Computed values

Calculations on the formation of Ir(CH2CHCH2)2* and CH2CHCH2* from Ir(CH2CHCH2)3* on iridium (211) precovered with CO at an areal density of 7.7 × 10¹⁴ cm⁻² (1.82 nm² cell) with optB88-vdW//rev-vdW-DF2 (remark: the same calculation in rev-vdW-DF2 missed its lab check on clean surfaces' barriers; any barrier to entering the layer is left out) yield a transition-state level on the energy profile, with the gas-phase reactant as zero of -2.16 eV. With r2SCAN, we obtain for oxygen interstitial (O_i) in amorphous Ga-Zn oxide with Ga:Zn = 1:5 (at a site where it rests at charge 0 as a peroxide ion, with O bonded to Zn at 1.93 Å, Zn at 2.08 Å, and O bonded to Zn at 1.94 Å, Zn at 1.98 Å) (remark: a learned potential made the glass; not checked against measurements, and a related check on crystals missed; a single hole may be bound too weakly; one site in one model; includes a lasting rearrangement of the glass; a lower form of another sort isn't counted; the holes would rather be in the valence band) a (-/2-) CTL above the VBM of -0.27 eV. Calculations on the reaction NH2* + HCOOH → O2CH* + NH3 (surface group's replacement) on GaN(10-10) with every surface Ga capped by one NH2 and every surface N by one H (0.99 nm² cell) with r2SCAN+rVV10 (remark: not checked against measurements) yield a pre-reaction adsorption energy (negative = energetically favorable) of -0.53 eV, a reaction energy with reactants and products at infinite separation of -0.60 eV, an energy of reaction ΔE_r at the most favourable site studied (reactants and products both separated) of -0.78 eV, a pre-desorption reaction energy E_rxn (vs. separated reactants) of -1.05 eV and a ΔE for desorption of the volatile product of 0.46 eV. Calculations on heavily doped SiGe (F-43m) with 1.56% substitution of Si by Be ([Be] = 3.7×10²⁰ cm⁻³) (ordered alloy, periodic array of neutral dopants, at the undoped r2SCAN lattice, no spin-orbit coupling) with TASK on r2SCAN geometries (remark: the same calculation in HSE06 missed its lab check) yield an optical mass m_opt of the pristine host in the rigid-band approximation (RBA) at equivalent hole doping of 0.293 mₑ and an unscreened plasma energy of the undoped host in the rigid-band approximation at the same hole concentration of 1.86 eV. With r2SCAN, we obtain for an unsupported nanowire of diameter 0.61 nm with its axis along [111], made of HfN in Fm-3m (20 atoms per repeat, as Hf10N10) (remark: partly reconstructed from the ideal cut; magnetic here, unlike the bulk, perhaps spuriously) an average bond length change upon relaxation from the ideal cut of -1.9 % and a maximum wire width measured from nucleus to nucleus of 5.0 Å. With LAK on r2SCAN geometries, we obtain for an In atom (bonded to 6 O at 2.12 to 2.33 Å) in amorphous In-Ga-Zn-O (In:Ga:Zn = 2:1:3) (defect-free, quenched sample 7) (remark: such values missed their lab check, which had only other elements; a learned potential made the glass) a quadrupole coupling constant C_Q of ¹¹⁵In of -192 MHz. Calculations on a pair of O atoms occupying interstitial sites in Mo in Im-3m (108-site supercell) with RPBE on rescaled r2SCAN geometries (remark: not checked against measurements; the interaction reaches far, so further shells and periodic images may matter) yield a binding energy of the lowest-energy configuration found (positive = attractive) of 0.938 eV. With r2SCAN, we obtain for Hf_{Mg} in Al2MgO4 spinel a closest hafnium–oxygen distance, charge state -1 of 1.97 Å and an off-centre displacement of the Hf atom at charge -1 of 0.20 Å.